{"compound": "amorphous InGaZnO4 of low density (5.24 g/cm³)", "system": "O atom (bonded to 2 Ga and 1 Zn at 1.83 to 1.93 Å), defect-free, quenched sample 8", "method": "HSE06 on r2SCAN geometries", "remark": "such values missed their lab check; a learned potential made the glass", "electric quadrupole coupling constant C_Q of the O-17 nucleus [MHz]": 4.53}